We ran HSE06 on a tantalum–strontium defect pair (Ta_Hf–Sr_Hf) in monoclinic HfO2 (charge 0, spin 1/2, about C1 symmetry, nucleus: Hf with 7 O at 2.03 to 2.27 Å, 3.89 Å from the atom with the most spin) and found that its net spin within the atom's Voronoi cell is 0.006 electrons, its p-projected spin magnetization within the atom's PAW sphere is 0.001 electrons and its d-projected spin magnetization within the atom's PAW sphere is 0.003 electrons. When a molybdenum dopant on a silicon site in 3C-SiC in F-43m (3C polytype, charge +1, spin 1/2, about D2d symmetry, nucleus: Si with 4 C at 1.88 to 1.89 Å, 6.18 Å from the atom with the most spin, mean of 8 alike) is calculated with PBEsol on HSE06 geometries, the net spin within the atom's Voronoi cell is 0.002 electrons.